Task: estimate the r2SCAN+rVV10 result for rhombohedral FeAsO3 (space group R-3).
Answer: formation energy per atom -1.47 eV per atom

Q: What does PBE give for TbMg9 (space group R-3m) (no spin)?
A: The formation energy per atom is -0.01 eV per atom.

Q: What does r2SCAN+rVV10 give for tetragonal europium diselenide (space group I4/mcm)?
A: The formation energy per atom is -1.59 eV per atom.

Q: What does r2SCAN+rVV10 give for RbRuO2F2 (space group P4/mmm)?
A: The formation energy per atom is -1.95 eV per atom.

Task: estimate the r2SCAN result for cubic Rh2InAl (space group Fm-3m).
Answer: formation energy per atom -0.75 eV per atom

Q: What does r2SCAN give for rhombohedral calcium metagermanate (space group R-3c)?
A: The formation energy per atom is -2.46 eV per atom.
Experimentally, CaGeO3 (triclinic, P-1) has a formation enthalpy of -1285.3 kJ/mol (298 K).

Task: estimate the r2SCAN+U+rVV10 result for monoclinic RbMnO2 (space group P21/c).
Answer: formation energy per atom -1.81 eV per atom

Q: What does HSE06+D3 give for (PH3F)(BF4) (space group R3)?
A: The formation energy per atom is -1.88 eV per atom.

Task: estimate the r2SCAN result for tetragonal SmPd6In (space group P4/mmm).
Answer: formation energy per atom -0.66 eV per atom

Q: What does r2SCAN give for Mn2Cl3 (space group F-43m)?
A: The formation energy per atom is -1.21 eV per atom.

Q: What does r2SCAN+U give for rhombohedral HgNiF6 (space group R-3)?
A: The formation energy per atom is -1.61 eV per atom.

Task: estimate the r2SCAN result for cubic CeNi4Pb (space group F-43m).
Answer: formation energy per atom -0.22 eV per atom

Task: estimate the r2SCAN result for monoclinic Y2MnCrO6 (space group P21/c).
Answer: formation energy per atom -3.10 eV per atom

Q: What does r2SCAN+rVV10 give for orthorhombic LaCrOS2 (space group Pnma)?
A: The formation energy per atom is -2.33 eV per atom.

Task: estimate the r2SCAN result for orthorhombic LiGdRh4B4 (space group F222).
Answer: formation energy per atom -0.60 eV per atom

Q: What does PBE give for K3Ni2O4 (space group Cmcm)?
A: The formation energy per atom is -1.22 eV per atom.